Computed values

[r2SCAN] GB diffusion of O in bcc Mo (along the Σ5(210)[001] STGB) (remark: this method missed its lab check): solute segregation energy from the preferred site in bulk molybdenum (negative for binding) = -2.66 eV